First-principles data

## BeZn4S3Te2 (space group R3m)
GGA-PBEsol results
remark: without LO-TO splitting
ω<sub>max</sub>(Γ): 503 cm-1

## RuRh<sub>3</sub>Ga<sub>4</sub> (space group P4/mmm, no. 123)
r²SCAN results
heat of formation: -0.66 eV atom⁻¹